* AuCN (P6mm): r2SCAN+rVV10 pressure coefficient of the band gap dE_g/dP -267 meV/GPa, theoretical volume deformation potential of the band gap a_V 6.60 eV, theoretical direct band gap deformation potential ∂E_g,dir/∂ln V 6.17 eV, bulk modulus (K) 24.7 GPa
* Ba2Sr4Ca5 (C2/m): r2SCAN stiffness matrix element C44 7.3 GPa, stiffness matrix element C55 3.4 GPa, stiffness matrix element C66 8.4 GPa, stiffness matrix element C15 -0.5 GPa, stiffness matrix element C25 1.0 GPa, stiffness matrix element C35 -0.8 GPa
* neltnerite (CaMn6SiO12): r2SCAN+U DOS effective mass m_d* of the conduction band 3.2 m_0, effective DOS N_c (T = 300 K) 1.5e+20 cm⁻³, E(next same-spin CB) − E(lowest CB) 0.00 eV, energy of the opposite-spin conduction band minimum above the CBM 1.78 eV, m_h 3.0 m_0, m*_DOS,h 2.3 m_0
* HfZr2As2 (P4/mbm): r2SCAN B_0 137 GPa
* platinum disulfide (Pnma): r2SCAN pressure coefficient of the band gap dE_g/dP -19.6 meV/GPa, theoretical volume deformation potential of the band gap a_V 1.64 eV, theoretical direct band gap deformation potential ∂E_g,dir/∂ln V -0.11 eV, bulk modulus (K) 83.8 GPa
* Ca3PtSn3Bi2 (P-62m): r2SCAN+rVV10 plasma energy 3.86 eV, rms Fermi velocity ⟨v_F²⟩^(1/2) 6.39 ×10⁵ m/s, electrical resistivity times electron MFP 22.7 ×10⁻¹⁶ Ω m², lowest plasma frequency ω_p 3.08 eV, max. plasma freq. 4.20 eV, product of bulk resistivity and mean free path (ρ_0λ) along the optimal axis 19.9 ×10⁻¹⁶ Ω m²
* K4OsO4 (C2/m): r2SCAN separation of the two highest valence bands in the VBM spin channel 0.00 eV
* MgRuGe2 (Cmcm): r2SCAN magnitude of e²qQ/h at the Ru site 96.2 MHz, highest Ru NQR frequency 28.6 MHz, electric field gradient V_zz at Ge -11.4 ×10²¹ V/m², η_Q(Ge) 0.27, magnitude of e²qQ/h at the Ge site 54.0 MHz, highest Ge NQR frequency 8.96 MHz